{"compound": "gas-phase dissociative ionization e⁻ + CuCp(py) → Cu(py)⁺ + Cp + 2 e⁻", "system": "py: pyridine", "method": "ωB97M-V//ωB97X-D3(BJ)", "remark": "not checked against measurements", "thermodynamic threshold energy at 0 K [eV]": 8.64}
{"compound": "gas-phase ion-pair formation e⁻ + Si(NMe2)2(NEtMe) → Si(NMe2)2⁺ + NEtMe⁻ + e⁻", "method": "B2GP-PLYP-D3(BJ)//ωB97X-D3(BJ)", "remark": "not checked against measurements", "thermodynamic threshold energy at 0 K [eV]": 8.81}
{"compound": "the gas-phase ion-pair formation e⁻ + AuBr3 → AuBr2⁺ (rearranged) + Br⁻ + e⁻", "method": "r2SCAN-D4//ωB97X-D3(BJ)", "remark": "not checked against measurements; a ground state's spin is unsure", "thermodynamic threshold energy at 0 K [eV]": 8.39}
{"compound": "gas-phase dissociative ionization e⁻ + GeMe3(OMe) → GeMe2(OMe) + CH3⁺ + 2 e⁻", "method": "PBE0-D3(BJ)//ωB97X-D3(BJ)", "remark": "not checked against measurements", "thermodynamic threshold energy at 0 K [eV]": 13.30}
{"compound": "electron-induced heterolytic dissociation Mo(CO)(PH3) → Mo(PH3)⁻ + CO⁺ in the gas phase", "method": "CCSD(T)//ωB97X-D3(BJ)", "remark": "not checked against measurements; some of this molecule's thresholds have a large triples correction; a ground state's spin is unsure; the neutral has a lower form", "thermodynamic threshold energy at 0 K [eV]": 14.84}
{"compound": "gas-phase dissociative ionization e⁻ + SiF3(OPh) → SiF3⁺ + OPh + 2 e⁻", "method": "PBE0-D3(BJ)//ωB97X-D3(BJ)", "remark": "not checked against measurements", "thermodynamic threshold energy at 0 K [eV]": 13.57}
{"compound": "gas-phase dissociative ionization e⁻ + GaMe(NMe3) → GaMe + NMe3⁺ + 2 e⁻", "method": "ωB97M-V//ωB97X-D3(BJ)", "remark": "not checked against measurements", "thermodynamic threshold energy at 0 K [eV]": 8.17}
{"compound": "gas-phase dissociative ionization e⁻ + InMe2(AsH3) → InMe(AsH3)⁺ + CH3 + 2 e⁻", "method": "PBE0-D3(BJ)//ωB97X-D3(BJ)", "remark": "not checked against measurements", "thermodynamic threshold energy at 0 K [eV]": 7.95}